Calculated properties

| formula | system | method | remark | result |
|---|---|---|---|---|
| amorphous indium gallium zinc oxide with an atomic ratio of In:Ga:Zn = 2:1:1 | O atom (bonded to 1 In, 1 Ga and 1 Zn; 3.33 Å from the defect) at an O vacancy (charge 0; the missing O was bonded to 2 In and 1 Ga; nearest metals In at 1.6 Å, In at 1.8 Å, In at 2.7 Å, Ga at 2.8 Å and Ga at 3.4 Å) | LAK on r2SCAN geometries | such values missed their lab check; a learned potential made the glass | ¹⁷O quadrupolar coupling constant C_Q 5.28 MHz |
| amorphous In-Ga-Zn oxide (In:Ga:Zn = 5:1:6) | O atom (bonded to 2 In and 2 Zn; 3.33 Å from the defect) at interstitial H (charge -1; as H on metal; nearest metals Zn at 1.7 Å, Zn at 1.8 Å, In at 2.6 Å, In at 2.9 Å and Ga at 3.0 Å) | DFT (r2SCAN) | such values missed their lab check; a learned potential made the glass; usually not the lowest form at this charge | ¹⁷O quadrupolar coupling constant C_Q 3.03 MHz; quadrupolar asymmetry parameter η$_{Q}$ 0.89 |